{"formula": "exchange reaction WF₆(g) + SiH₂I₂(g) → WF₅I(g) + SiH₂FI(g)", "xc": "ωB97M-V//ωB97X-D3(BJ)", "remark": "not checked against measurements", "298 K activation enthalpy for the singlet channel measured from the separated-reactant asymptote [kJ mol⁻¹]": 124.9}
{"formula": "gas-phase silylation Mo(CH2CHCH2)Cp(CO)2 + Si2H6 → Mo(SiH3)Cp(CO)2 + SiH3CH2CHCH2", "xc": "r²SCAN-D4//ωB97X-D3(BJ)", "remark": "not checked against measurements", "298 K activation enthalpy for the singlet channel measured from the separated-reactant asymptote [kJ mol⁻¹]": 185.1}
{"formula": "gas-phase reaction Ti(NMe2)(OMe)3 → TiH(OMe)3 + MeN=CH2", "xc": "CCSD(T)//PBE0-D3(BJ)", "remark": "not checked against measurements", "HTS − H_reactants at 298 K, single step [kJ mol⁻¹]": 187.1}
{"formula": "exchange reaction GeCl₄(g) + SiH₂I₂(g) → GeCl₃I(g) + SiH₂ClI(g)", "xc": "PBE0-D3(BJ)//ωB97X-D3(BJ)", "remark": "not checked against measurements", "298 K activation enthalpy for the singlet channel measured from the separated-reactant asymptote [kJ mol⁻¹]": 129.5}